According to HSE06 ΔSCF on r2SCAN+rVV10 geometries, a C atom (in C2H4O2; bonded to 3 H and C) of reacted acetic acid (turned into C3H7O2 (with CH3 from the slab, on Si)) on a-SiO2 with CH3 bonded to surface Si at 4.1 groups/nm² (adsorbed at a surface density of 0.69 × 10¹⁴ per cm²) (remark: its lab check passed, but had no case like this; one small patch, and a learned potential made the glass; other products may be lower) has a core-level C 1s binding energy (from the vacuum level of the adsorbate-free surface, calibrated to one measured line) of 289.60 eV.